PBEsol+D3(BJ) run on CIn2S (P3m1, trigonal), ε_biax = +2% in the (0001) plane, all other strains zero finished: strain energy Es = 9.882 meV atom⁻¹, mean in-plane stress σ∥ (positive = tensile) = 3.776 GPa
MACE-MPA-0 (machine-learned potential) run on GeN2OSi (P2_1, monoclinic), (100) in-plane biaxial strain of +1% finished: strain energy Es = 1.648 meV atom⁻¹, mean in-plane stress σ∥ (positive = tensile) = 1.977 GPa
DFT (PBE) run on Hf3ZrSi4S4 (I4mm), +1.6% biaxial strain in the (100) plane, other dimensions held (remark: doubtful) finished: strain energy Es = 7.908 meV atom⁻¹
PET-OMat-S (machine-learned potential) run on zinc tin trioxide (ZnSnO3) (C2/m, monoclinic), +2% uniaxial deformation along [010] finished: strain energy Es = 3.184 meV atom⁻¹, uniaxial stress (+ tensile, − compressive) = 3.977 GPa
rigid-ion Morse (force field) run on hexagonal gadolinium(III) oxide (P-3m1, trigonal), -3% strain along [11-20], no Poisson relaxation finished: strain energy Es = 7.266 meV atom⁻¹, uniaxial stress (+ tensile, − compressive) = -5.370 GPa
DFT (PBEsol) run on Hf2NbO8Ti (P-42m, tetragonal), (001) in-plane biaxial strain of -1.5% (remark: doubtful: the cells may be in different spin or electronic states, so their differences needn't come from the stated change) finished: strain energy Es = 6.879 meV atom⁻¹, mean in-plane stress σ∥ (positive = tensile) = -7.205 GPa
DFT (PBEsol) run on ordered Ge0.5Si0.5C (R3m, rhombohedral), (11-20) in-plane biaxial strain of -0.5% finished: strain energy Es = 0.924 meV atom⁻¹, mean in-plane stress σ∥ (positive = tensile) = -2.581 GPa
MACE-MPA-0 (machine-learned potential) run on HfNbO6Pb2 (P4/mmm, tetragonal), +1% strain along [001], no Poisson relaxation finished: strain energy Es = 1.218 meV atom⁻¹, uniaxial stress (+ tensile, − compressive) = 2.722 GPa
DFT (PBE) run on berlinite-type gallium(III) phosphate, -0.5% uniaxial deformation along [11-20] finished: strain energy Es = 0.112 meV atom⁻¹, uniaxial stress (+ tensile, − compressive) = -0.265 GPa
PET-MAD-S 1.6+D3(BJ) (machine-learned potential) run on BiSb3Se3Te3 (R3m, rhombohedral), -1.6% uniaxial deformation along [100] finished: strain energy Es = 1.263 meV atom⁻¹, uniaxial stress (+ tensile, − compressive) = -0.831 GPa
PBE+D3(BJ) run on portlandite CaH2O2, (0001) in-plane biaxial strain of +1.5% finished: strain energy Es = 1.517 meV atom⁻¹, mean in-plane stress σ∥ (positive = tensile) = 1.896 GPa
DFT (PBEsol) run on CdPb5O6, sheet, +0.5% uniaxial strain in its plane, at right angles to a shortest lattice vector finished: strain energy Es = 0.014 meV atom⁻¹, in-plane uniaxial stress (+ tensile, − compressive) = 0.044 N/m